DFT results

We ran r2SCAN on Cu3SbSe4 [I-42m] and found that its average linear coefficient of thermal expansion (CTE) at 1000 K is 12.3 ×10⁻⁶ K⁻¹ and its average linear coefficient of thermal expansion (CTE) at 1300 K is 12.6 ×10⁻⁶ K⁻¹.